First-principles data

When a shorted capacitor of polar (Pca21) Hf0.5Zr0.5O2 (001) between W(110) electrodes (8 cation planes thick, ordered alloy, bcc W strained to fit the film, abrupt single-domain model, polarization counted from cubic fluorite, with 1/6 O added for each outermost cation at its top interface, polarized toward the top interface, at the interface that the polarization points away from) is calculated with r2SCAN+rVV10 (remark: not checked against measurements), the areal density of contacts between zirconium in the film and tungsten in the electrode is 13.9 per nm², the d<sub>min</sub>(Zr_film–W_electrode) is 2.94 Å and the average Zr(film)–W(electrode) contact distance is 3.42 Å.